Formula  Symmetry  Theory  Result
orthorhombic TlCoCl3 (thallium cobalt trichloride)  Pbca  r²SCAN+U  largest spin moment within a sphere 2.66 μB; mean spin splitting in the top 1 eV of filled states 0.006 eV; mean spin splitting in the bottom 1 eV of empty states 0.003 eV; best other order less best altermagnet 0.1 meV per magnetic atom
YFeF5  C2/c  r²SCAN+U  largest spin moment within a sphere 3.44 μB; mean spin splitting in the top 1 eV of filled states 0.001 eV; mean spin splitting in the bottom 1 eV of empty states 0.018 eV; best other order less best altermagnet 0.0 meV per magnetic atom
monoclinic CaVO3  C2/c  r²SCAN+U  largest spin moment within a sphere 0.75 μB; best other order less best altermagnet -46 meV per magnetic atom
rhombohedral Na3Cr3TiS8  R-3m  r²SCAN  largest spin moment within a sphere 2.74 μB
FeHCl4  P21/m  r²SCAN+U+rVV10  largest spin moment within a sphere 3.83 μB
orthorhombic ZrZnAl  Imma  r²SCAN  largest spin moment within a sphere 0.37 μB
Gd3AlO  Pm-3m  r²SCAN  largest spin moment within a sphere 7.02 μB
cubic NbCoRuIn  F-43m  r²SCAN  largest spin moment within a sphere 1.57 μB
SrFe6Ge6  P6/mmm  r²SCAN  largest spin moment within a sphere 2.61 μB; best other order less best altermagnet -293 meV per magnetic atom
rhombohedral Rb3Sc3CrTe8  R-3m  r²SCAN+rVV10  largest spin moment within a sphere 3.20 μB
monoclinic Ru2Re(NH3)10Cl10  C2/m  r²SCAN+rVV10  largest spin moment within a sphere 1.80 μB
GdGaO3  R-3c  r²SCAN  largest spin moment within a sphere 6.86 μB